First-principles data

Compound	Space group	Method	Heat of formation [eV/atom]
ScCoNiB2	I-4m2, #119	DFT-HSE06	-0.5